Computed values

## Na2MnGa2O6 (C2/m)
HSE06 results
computed direct band gap: 4.37 eV

## Y3Ni6Sn5 (Immm)
r2SCAN results
Y-4d N(EF) per eV per Y atom: 0.86
Ni-3d N(EF) per eV per Ni atom: 0.84
Sn-5s N(EF) per eV per Sn atom: 0.048
Sn-5p N(EF) per eV per Sn atom: 0.48

## La3Mg2Ga (P-3m1)
r2SCAN results
main component Vzz of the EFG tensor at Mg: 0.10 ×10²¹ V/m²
quadrupole asymmetry parameter for magnesium: 0.00
absolute value of the nuclear quadrupole coupling constant of magnesium: 0.472 MHz
highest nuclear quadrupole resonance frequency of magnesium: 0.142 MHz
main component Vzz of the EFG tensor at Ga: 0.15 ×10²¹ V/m²
quadrupole asymmetry parameter for gallium: 0.00

## Hf4GaC2Se (P-6m2)
r2SCAN results
reflectance at 450 nm: 42 %
reflectance at 550 nm: 47 %
reflectance at 633 nm: 50 %
reflectance at 650 nm: 51 %

## LaIrO5 (P-1)
r2SCAN results
maximum sphere-projected spin moment: 0.59 Bohr magnetons
E(best non-AM order) − E(best AM order): -48 meV per magnetic atom

## CaAsS3 (P2_1/c)
r2SCAN results
ΔE(VB1–VB2): 0.00 eV

## I-phase Cu2MoS4
r2SCAN+rVV10 results
in-plane electron effective mass m*ab: 1.1 m_0
effective electron mass in the c direction: 7.4 m_0

## Ba3Sr3Ca (C2/m)
r2SCAN results
number of electrons in occupied 5p states per Ba atom: 6.0
band center ε_5p − EF of occupied Ba states: -14.78 eV

## BaNiPuSe3 (Cmcm)
r2SCAN+rVV10 results
ΔEf: -1.65 eV/atom

## Ag2SF (Imma)
r2SCAN results
average Bader charge of Ag: 0.68 e
average Bader charge of S: -0.59 e
average Bader charge of F: -0.77 e

## Ti4NbFe5 (P4/mmm)
r2SCAN results
logarithmic derivative of the magnetic moment with respect to volume: 4.87
hydrostatic bulk modulus: 187 GPa

## Na7PaO6 (R3)
r2SCAN results
ΔEf: -2.12 eV/atom

## Y2RhBi (P2_1/m)
r2SCAN+rVV10 results
G-modulus: 33.4 GPa
Young's modulus: 87.7 GPa
negative ratio of transverse to axial strain: 0.31
volumetric mass density: 8.08 g/cc
hydrostatic bulk modulus: 74.8 GPa
A^U: 1.7

## Mg3Rh4Ge (R-3m)
r2SCAN results
stiffness coefficient c11: 264 GPa
stiffness coefficient c12: 99.2 GPa
stiffness coefficient c13: 89.7 GPa
stiffness coefficient c33: 287 GPa
stiffness coefficient c44: 78.9 GPa
stiffness coefficient c14: -2.1 GPa

## Pa2O2Cl5 (Cmmm)
r2SCAN+rVV10 results
main component Vzz of the EFG tensor at O: 0.86 ×10²¹ V/m²
quadrupole asymmetry parameter for oxygen: 0.08
absolute value of the nuclear quadrupole coupling constant of oxygen: 0.532 MHz
highest nuclear quadrupole resonance frequency of oxygen: 0.159 MHz

## Ac2PH2Br (P-3m1)
r2SCAN results
distance between the nearest actinium and hydrogen atoms: 2.50 Å
distance between the nearest actinium and phosphorus atoms: 3.10 Å
distance between the nearest hydrogen and bromine atoms: 3.22 Å

## ZnGa3Al (P-1)
r2SCAN results
remark: metallic, and in good metals electrons carry most of the heat
B/G: 3.14
longitudinal sound velocity vL: 3.98 km/s
transverse acoustic velocity: 1.88 km/s
mean sound velocity vm: 2.12 km/s
θD: 244 K
κL,min: 0.65 W m⁻¹ K⁻¹

## K2CoCl4F2 (C2/m)
r2SCAN+U results
electron effective mass mn* (density of states): 4.9 m_0
effective density of states for electrons at T = 300 K: 2.7e+20 per cm³
energy separation to the next conduction band of the same spin: 0.37 eV
mh: 1.5 m_0
effective hole mass for density of states calculations: 2.6 m_0
valence band effective density of states Nv at 300 K: 1e+20 per cm³

## MoRu5 (Cm)
r2SCAN results
lightness (L*): 86
CIELAB a*: 0.00
CIELAB b*: 0.00
C* value in CIELAB color space: 1

## Li4Sc3PaS8 (R-3m)
r2SCAN results
ΔEf: -1.92 eV/atom

## alpha-Zr2N2S
r2SCAN results
bulk modulus: 168 GPa

## BaH2Te2O8 (P2_1/c)
r2SCAN results
distance between the nearest hydrogen and oxygen atoms: 0.99 Å
distance between the nearest tellurium and oxygen atoms: 1.82 Å
distance between the nearest barium and oxygen atoms: 2.69 Å

## YTe2S (Cmcm)
r2SCAN+rVV10 results
free-carrier plasma frequency: 6.77 eV
vF,rms: 17.5 ×10⁵ m/s
ρ0λ product: 18.8 ×10⁻¹⁶ Ω m²
min. plasma freq.: 0.31 eV
Drude plasma energy (maximum over directions): 8.48 eV
electrical resistivity times electron mean free path (ρ·λ) for transport along the best axis: 12.1 ×10⁻¹⁶ Ω m²

## Zr2GaAl2 (Fdd2)
r2SCAN results
optical dielectric constant (real part, 633 nm): 4.2
ε2 at 633 nm: 21